Calculated properties

Compound	Case	Method	Remark	Result
wurtzite Al0.67Sc0.33N co-doped with Zn (2.08% of cation sites) and Ti (2.08% of cation sites)	unstressed, one Al30Sc16TiZnN48 SQS, +P to −P along the lowest unconstrained path located, 48 f.u. switched	r2SCAN+rVV10	-	cell volume per cation at the saddle point 21.92 Å^3; lattice parameter ratio c/a of the transition-state structure 1.251; calculated band gap (at the transition state) 1.86 eV
wurtzite GaN with Zn on 37.5% of the cation sites and W on 12.5% of the cation sites	stress-free, one quasi-random Ga24Zn18W6N48 cell, lowest unconstrained path found for polarization reversal in 48 formula units	r2SCAN+rVV10	-	cell volume per cation at the saddle point 24.40 Å^3; lattice parameter ratio c/a of the transition-state structure 1.639
wurtzite AlN co-doped with Zn (25% of cation sites) and Mo (8.33% of cation sites)	unstressed, one Al32Zn12Mo4N48 SQS, +P to −P along the lowest unconstrained path located, 48 f.u. switched	r2SCAN+rVV10	an electronic state is unsure	cell volume per cation at the saddle point 22.48 Å^3; lattice parameter ratio c/a of the transition-state structure 1.612
wurtzite AlN co-doped with Zn (25% of cation sites) and Sn (25% of cation sites)	unstressed, one Al24Zn12Sn12N48 SQS, +P to −P along the lowest unconstrained path located, 48 f.u. switched	r2SCAN+rVV10	-	cell volume per cation at the saddle point 24.08 Å^3; lattice parameter ratio c/a of the transition-state structure 1.620; calculated band gap (at the transition state) 0.67 eV
layered hexagonal GaN alloyed with Be and Ge (8.33% and 8.33% of the cation sublattice, respectively), flat layers imposed	0 GPa, Ga40Be4Ge4N48 quasirandom supercell, single configuration	r2SCAN+rVV10	-	cell volume per cation 21.72 Å^3; ratio of the c to the a lattice parameter 1.462
Pca2_1 HfO2:(La,Y) with 3.12% La and 3.12% Y on the cation sublattice and 1.56% charge-compensating V_O on the O sublattice	0 GPa, Hf30LaYO63 quasirandom supercell, single configuration	r2SCAN+rVV10	-	cell volume per cation 33.55 Å^3; d_polar, anion average, referenced to fluorite sites 0.281 Å
w-GaN:Cr with Cr at 8.33% of cation sites	0 GPa, Ga44Cr4N48 quasirandom supercell, single configuration	r2SCAN+rVV10	-	cell volume per cation 22.70 Å^3; ratio of the c to the a lattice parameter 1.625; mean wurtzite internal parameter u 0.3771; total magnetic moment of the cell (spin only, ferromagnetic initialization) 12 μ_B
Pca2₁ HfO2 with 6.25% Nd on cation sites, compensated by vacancies on 1.56% of O sites	biaxially strained (0%) (001) film, single Hf30Nd2O63 SQS, coherent polarization reversal, O-crossing path through Pbcm (cation planes traversed)	r2SCAN+rVV10	4f levels left out	cell volume per cation at the saddle point 33.04 Å^3; calculated band gap (at the transition state) 3.88 eV
w-GaN:Cr with Cr at 16.7% of cation sites	unstressed, one Ga40Cr8N48 SQS, +P to −P along the lowest unconstrained path located, 48 f.u. switched	r2SCAN+rVV10	-	cell volume per cation at the saddle point 23.30 Å^3; lattice parameter ratio c/a of the transition-state structure 1.632; calculated band gap (at the transition state) 0.16 eV
antipolar orthorhombic (Pbca) ZrO2 co-doped with 6.25 cat.% Sc and 6.25 cat.% V	0 GPa, Zr28Sc2V2O64 quasirandom supercell, single configuration	r2SCAN+rVV10	-	cell volume per cation 33.10 Å^3
polar Pca2₁ phase of Hf0.5Zr0.5O2 with 6.25 cat.% Sn	biaxially strained (+2%) (111) film, single Hf15Zr15Sn2O64 SQS, coherent polarization reversal by exchange of the polar and nonpolar spacer layers	r2SCAN+rVV10	another path to the same state is lower	cell volume per cation at the saddle point 35.70 Å^3; calculated band gap (at the transition state) 4.77 eV
tetragonal Hf0.5Zr0.5O2 in P42/nmc with Al at 6.25% and Ti at 3.12% of the cation sites and O vacancies at 1.56% of the O sites for charge neutrality	0 GPa, Zr15Hf14Al2TiO63 quasirandom supercell, single configuration	r2SCAN+rVV10	the tetragonal cell is distorted, and is tetragonal only on average	cell volume per cation 33.18 Å^3
Pca2₁ HfO2 with 12.5% Al on cation sites, compensated by vacancies on 3.12% of O sites	biaxially strained (0%) (001) film, single Hf28Al4O62 SQS, coherent polarization reversal by exchange of the polar and nonpolar spacer layers	r2SCAN+rVV10	a more distorted form of the stress-free polar phase is lower	cell volume per cation at the saddle point 32.88 Å^3; calculated band gap (at the transition state) 4.43 eV
polar Pca2₁ phase of ZrO2 with 6.25 cat.% Ce	(111) thin film, in-plane biaxial strain +1%, one Zr30Ce2O64 quasirandom supercell, homogeneous ferroelectric switching with the path passing through the tetragonal polymorph	r2SCAN+rVV10	-	cell volume per cation at the saddle point 34.68 Å^3; calculated band gap (at the transition state) 2.54 eV
Al,Mo-codoped polar orthorhombic Hf0.5Zr0.5O2 (Pca2₁) with 12.5% Al and 6.25% Mo on the cation sites	stress-free, one Hf13Zr13Al4Mo2O64 SQS, homogeneous ferroelectric reversal, oxygen shifting across the cation planes via the Pbcm phase	r2SCAN+rVV10	-	cell volume per cation at the saddle point 31.93 Å^3; calculated band gap (at the transition state) 1.31 eV
wurtzite AlN co-doped with Sr (25% of cation sites) and Sn (25% of cation sites)	unstressed, one Al24Sr12Sn12N48 SQS, +P to −P along the lowest unconstrained path located, 48 f.u. switched	r2SCAN+rVV10	-	cell volume per cation at the saddle point 27.74 Å^3; lattice parameter ratio c/a of the transition-state structure 1.603; calculated band gap (at the transition state) 0.67 eV